crystal; space group; system; method; remark; result
Ni7 Zr2; #12; at the r2SCAN equilibrium geometry, lattice constants ordered a < c < b; r2SCAN + SOC; -; ρ_0λ from the directionally averaged conductivity in the constant-mean-free-path approximation 13.2 ×10⁻¹⁶ Ω m²
Ga3 Nb5; #140; r2SCAN-optimized geometry; r2SCAN + SOC; -; "(ρ₀λ)_a, constant mean free path 32.4 ×10⁻¹⁶ Ω m²; c-axis ρ₀λ figure of merit in the constant-mean-free-path approximation 13.9 ×10⁻¹⁶ Ω m²; ρ_0λ from the directionally averaged conductivity in the constant-mean-free-path approximation 22.5 ×10⁻¹⁶ Ω m²"
Au1 Cd3; #185; r2SCAN-optimized geometry; r²SCAN; -; "(ρ₀λ)_a, constant mean free path 14.7 ×10⁻¹⁶ Ω m²; c-axis ρ₀λ figure of merit in the constant-mean-free-path approximation 19.1 ×10⁻¹⁶ Ω m²; ρ_0λ from the directionally averaged conductivity in the constant-mean-free-path approximation 15.9 ×10⁻¹⁶ Ω m²"
fluorite-type YH2; -; r2SCAN-optimized geometry; HSE06; -; ρ₀λ product (constant mean free path approximation) 15.1 ×10⁻¹⁶ Ω m²
B2 C2 La1; #127; r2SCAN-optimized geometry; r2SCAN + SOC; -; "(ρ₀λ)_a, constant mean free path 14.6 ×10⁻¹⁶ Ω m²; c-axis ρ₀λ figure of merit in the constant-mean-free-path approximation 27.3 ×10⁻¹⁶ Ω m²; ρ_0λ from the directionally averaged conductivity in the constant-mean-free-path approximation 17.3 ×10⁻¹⁶ Ω m²"
La1 Ru1 Si2; #11; r²SCAN geometry, b < a < c setting; LAK; -; ρ_0λ from the directionally averaged conductivity in the constant-mean-free-path approximation 20.9 ×10⁻¹⁶ Ω m²
C49 HfSi2; Cmcm; r2SCAN structure, axes c < a < b; PBEsol; -; "(ρ₀λ)_a, constant mean free path 19.5 ×10⁻¹⁶ Ω m²; ρ₀λ product along b (constant mean free path approximation) 37.2 ×10⁻¹⁶ Ω m²; c-axis ρ₀λ figure of merit in the constant-mean-free-path approximation 16.3 ×10⁻¹⁶ Ω m²; ρ_0λ from the directionally averaged conductivity in the constant-mean-free-path approximation 21.5 ×10⁻¹⁶ Ω m²"
TiP-type HfAs; P63/mmc; r2SCAN structure; r²SCAN; -; "(ρ₀λ)_a, constant mean free path 23.5 ×10⁻¹⁶ Ω m²; c-axis ρ₀λ figure of merit in the constant-mean-free-path approximation 40.1 ×10⁻¹⁶ Ω m²; ρ_0λ from the directionally averaged conductivity in the constant-mean-free-path approximation 27.2 ×10⁻¹⁶ Ω m²"
P1 Pd5 Zn1; #123; -; TASK; not checked against measurements; "(ρ₀λ)_a, constant mean free path 17.5 ×10⁻¹⁶ Ω m²; c-axis ρ₀λ figure of merit in the constant-mean-free-path approximation 12.3 ×10⁻¹⁶ Ω m²; orientation-averaged ρ₀λ figure of merit in the constant-mean-free-path approximation 15.4 ×10⁻¹⁶ Ω m²"
Li4Ba3Sn8; C2/m; r2SCAN structure, axes b < c < a; r2SCAN + SOC; -; ρ_0λ from the directionally averaged conductivity in the constant-mean-free-path approximation 86.3 ×10⁻¹⁶ Ω m²
Ge2 Ni3 Sr1; #194; -; RPBE; not checked against measurements; "(ρ₀λ)_a, constant mean free path 9.31 ×10⁻¹⁶ Ω m²; c-axis ρ₀λ figure of merit in the constant-mean-free-path approximation 102 ×10⁻¹⁶ Ω m²; orientation-averaged ρ₀λ figure of merit in the constant-mean-free-path approximation 13.4 ×10⁻¹⁶ Ω m²"
Al4 C6 Zr3; #166; r2SCAN-optimized geometry; HSE06; -; "(ρ₀λ)_a, constant mean free path 29.8 ×10⁻¹⁶ Ω m²; c-axis ρ₀λ figure of merit in the constant-mean-free-path approximation 245 ×10⁻¹⁶ Ω m²; ρ_0λ from the directionally averaged conductivity in the constant-mean-free-path approximation 42.1 ×10⁻¹⁶ Ω m²"
L12 TaIr3; #221; -; r²SCAN; not checked against measurements; ρ₀λ product (constant mean free path approximation) 13.8 ×10⁻¹⁶ Ω m²
BaPb3; R-3m; r2SCAN structure; r2SCAN + SOC; -; "(ρ₀λ)_a, constant mean free path 41.7 ×10⁻¹⁶ Ω m²; c-axis ρ₀λ figure of merit in the constant-mean-free-path approximation 22.3 ×10⁻¹⁶ Ω m²; ρ_0λ from the directionally averaged conductivity in the constant-mean-free-path approximation 32.3 ×10⁻¹⁶ Ω m²"
La5RuPb3; P63/mcm; r2SCAN structure; PBEsol; -; "(ρ₀λ)_a, constant mean free path 56.3 ×10⁻¹⁶ Ω m²; c-axis ρ₀λ figure of merit in the constant-mean-free-path approximation 20.7 ×10⁻¹⁶ Ω m²; ρ_0λ from the directionally averaged conductivity in the constant-mean-free-path approximation 35.7 ×10⁻¹⁶ Ω m²"
A15 Nb3Ga; #223; r2SCAN-optimized geometry; r²SCAN; the lattice has imaginary phonons at 295 K in one or more functionals; ρ₀λ product (constant mean free path approximation) 7.51 ×10⁻¹⁶ Ω m²
La1 Rh3 Si2; #191; r2SCAN-optimized geometry; LAK; -; "(ρ₀λ)_a, constant mean free path 41.7 ×10⁻¹⁶ Ω m²; c-axis ρ₀λ figure of merit in the constant-mean-free-path approximation 8.45 ×10⁻¹⁶ Ω m²; ρ_0λ from the directionally averaged conductivity in the constant-mean-free-path approximation 18.0 ×10⁻¹⁶ Ω m²"
Bi3 Sr1; #221; r2SCAN-optimized geometry; LAK; without dispersion, so weakly bound layers or chains may lie too far apart; ρ₀λ product (constant mean free path approximation) 13.0 ×10⁻¹⁶ Ω m²
Al1 Au2 Ti1; #225; -; r²SCAN; "not checked against measurements; the lattice has imaginary phonons at 295 K in one or more functionals"; ρ₀λ product (constant mean free path approximation) 13.4 ×10⁻¹⁶ Ω m²
L12 NbZn3; -; -; HSE06; not checked against measurements; ρ₀λ product (constant mean free path approximation) 14.9 ×10⁻¹⁶ Ω m²
Zr2CuSi4; Cmcm; r2SCAN structure, axes c < a < b; LAK; -; "(ρ₀λ)_a, constant mean free path 16.9 ×10⁻¹⁶ Ω m²; ρ₀λ product along b (constant mean free path approximation) 51.1 ×10⁻¹⁶ Ω m²; c-axis ρ₀λ figure of merit in the constant-mean-free-path approximation 20.5 ×10⁻¹⁶ Ω m²; ρ_0λ from the directionally averaged conductivity in the constant-mean-free-path approximation 23.5 ×10⁻¹⁶ Ω m²"
In1 Ir1 Li2; #216; r2SCAN-optimized geometry; r2SCAN + SOC; -; ρ₀λ product (constant mean free path approximation) 11.8 ×10⁻¹⁶ Ω m²
Al3 Pt5; #55; r2SCAN-optimized geometry with lattice parameters c < a < b; LAK; -; "(ρ₀λ)_a, constant mean free path 26.4 ×10⁻¹⁶ Ω m²; ρ₀λ product along b (constant mean free path approximation) 14.5 ×10⁻¹⁶ Ω m²; c-axis ρ₀λ figure of merit in the constant-mean-free-path approximation 22.3 ×10⁻¹⁶ Ω m²; ρ_0λ from the directionally averaged conductivity in the constant-mean-free-path approximation 19.8 ×10⁻¹⁶ Ω m²"
La1 Ni1 Zn1; #189; r2SCAN-optimized geometry; LAK; -; "(ρ₀λ)_a, constant mean free path 20.1 ×10⁻¹⁶ Ω m²; c-axis ρ₀λ figure of merit in the constant-mean-free-path approximation 10.2 ×10⁻¹⁶ Ω m²; ρ_0λ from the directionally averaged conductivity in the constant-mean-free-path approximation 15.2 ×10⁻¹⁶ Ω m²"
Al1 Au4; #198; r2SCAN-optimized geometry; LAK; -; ρ₀λ product (constant mean free path approximation) 22.5 ×10⁻¹⁶ Ω m²
L12 Mg3In; #221; r2SCAN-optimized geometry; HSE06; -; ρ₀λ product (constant mean free path approximation) 9.34 ×10⁻¹⁶ Ω m²
Hf5 Ni1 Sn3; #193; r2SCAN-optimized geometry; r2SCAN + SOC; -; "(ρ₀λ)_a, constant mean free path 32.3 ×10⁻¹⁶ Ω m²; c-axis ρ₀λ figure of merit in the constant-mean-free-path approximation 10.0 ×10⁻¹⁶ Ω m²; ρ_0λ from the directionally averaged conductivity in the constant-mean-free-path approximation 18.5 ×10⁻¹⁶ Ω m²"
B1 Co1 W1; #62; r²SCAN geometry, b < a < c setting; LAK; -; "(ρ₀λ)_a, constant mean free path 53.0 ×10⁻¹⁶ Ω m²; ρ₀λ product along b (constant mean free path approximation) 27.1 ×10⁻¹⁶ Ω m²; c-axis ρ₀λ figure of merit in the constant-mean-free-path approximation 45.6 ×10⁻¹⁶ Ω m²; ρ_0λ from the directionally averaged conductivity in the constant-mean-free-path approximation 38.6 ×10⁻¹⁶ Ω m²"
L10 TiGa; #123; r2SCAN-optimized geometry; r2SCAN + SOC; -; "(ρ₀λ)_a, constant mean free path 8.88 ×10⁻¹⁶ Ω m²; c-axis ρ₀λ figure of merit in the constant-mean-free-path approximation 12.6 ×10⁻¹⁶ Ω m²; ρ_0λ from the directionally averaged conductivity in the constant-mean-free-path approximation 9.84 ×10⁻¹⁶ Ω m²"
Al1 B2; #191; r2SCAN-optimized geometry; r²SCAN; -; "(ρ₀λ)_a, constant mean free path 11.2 ×10⁻¹⁶ Ω m²; c-axis ρ₀λ figure of merit in the constant-mean-free-path approximation 6.73 ×10⁻¹⁶ Ω m²; ρ_0λ from the directionally averaged conductivity in the constant-mean-free-path approximation 9.15 ×10⁻¹⁶ Ω m²"
Ca1 Rh2 Si2; #139; r2SCAN-optimized geometry; HSE06; -; "(ρ₀λ)_a, constant mean free path 19.8 ×10⁻¹⁶ Ω m²; c-axis ρ₀λ figure of merit in the constant-mean-free-path approximation 12.9 ×10⁻¹⁶ Ω m²; ρ_0λ from the directionally averaged conductivity in the constant-mean-free-path approximation 16.8 ×10⁻¹⁶ Ω m²"
Nb1 P1 Zr1; #62; r²SCAN geometry, b < a < c setting; r²SCAN; -; "(ρ₀λ)_a, constant mean free path 17.7 ×10⁻¹⁶ Ω m²; ρ₀λ product along b (constant mean free path approximation) 22.7 ×10⁻¹⁶ Ω m²; c-axis ρ₀λ figure of merit in the constant-mean-free-path approximation 18.5 ×10⁻¹⁶ Ω m²; ρ_0λ from the directionally averaged conductivity in the constant-mean-free-path approximation 19.4 ×10⁻¹⁶ Ω m²"